Within GGA-PBEsol, a (110) slab of V2Pd5 (space group C2/c) (8.7 Å thick) is found to have a DOS within ~0.2 eV of EF of 1.091 states/eV per atom, a DOS spin polarization near EF of 7.04 % and a maximum local spin moment of 1.216 Bohr magnetons.